Computed values

hybrid DFT (HSE06) gives rock-salt InN (Fm-3m) a calculated energy band gap of 1.07 eV. In the lab, InN (P63mc) shows a band gap of 0.67 eV. hybrid DFT (HSE06) predicts that the (100) surface of Ca2Pt2Sn (Immm) (6.7 Å film) has a calculated energy band gap of 0.00 eV. DFT (r2SCAN) gives a (10-10) film of Sc3Pt2Ga3 (about 12 Å thick (on the ordered crystal's own axes), with Ir for the outermost Pt) a calculated energy band gap of 0.00 eV. HISS+SOC predicts that a (010) film of Ba2PtAuAl4 (about 8 Å thick (on the ordered crystal's own axes), with Ga for the outermost Al) has a calculated energy band gap of 0.00 eV. HISS gives GaAs (Cmc21) a calculated energy band gap of 1.71 eV. As measured, GaAs (sphalerite, F-43m) has a band gap of 1.43 eV (at Γ). hybrid DFT (HSE06) gives the (101̄0) Sc₂AuAl₃ surface (P6₃/mmc, No. 194) (4.6 Å film) a calculated energy band gap of 0.00 eV. DFT (r2SCAN) gives the (10-10) surface of TaWGe (P-62m) (18.3 Å film) a calculated energy band gap of 0.00 eV. DFT (PBEsol) gives the (112̄0) InB₃N₄ surface (P3m1, No. 156) (6.9 Å film) a calculated energy band gap of 0.26 eV. vdW-DF-cx gives the (101) Fe₃Pt₂Ni surface (P4/mmm, No. 123) (10.3 Å film) a calculated energy band gap of 0.00 eV. DFT (PBEsol) predicts that the (010) CaIn₂SnBi₂ surface (Pmc2₁, No. 26) (10.7 Å film) has a calculated energy band gap of 0.00 eV. DFT (r2SCAN) gives the (112̄0) ordered Cd₀.₅Hg₀.₅S surface (P3m1, No. 156) (8.3 Å film) a calculated energy band gap of 1.72 eV. BEEF-vdW predicts that Ni₅Au₄ (I4/mmm, No. 139) has a calculated energy band gap of 0.00 eV. DFT (PBEsol) predicts that the (110) surface of CsRb4Br5 (I4/mmm) (10.4 Å film) has a calculated energy band gap of 4.20 eV. hybrid DFT (HSE06) predicts that Ga2Al3PAs4 (R3m) has a calculated energy band gap of 1.96 eV. HSEsol gives the (110) Au₄CuGa₂ surface (Pbam, No. 55) (10.9 Å film) a calculated energy band gap of 0.00 eV. HISS predicts that BaCu2HfSe4 (I222) has a calculated energy band gap of 2.54 eV.